GGA-PBEsol run on Ga4AlPAs4 (Cm), neutral P-on-As antisite (site 4 of 4), 30-atom cell, from the pure elements finished: formation energy = -0.16 eV
PBEsol+D3 run on SbAsO4, sheet finished: electron affinity = 2.95 eV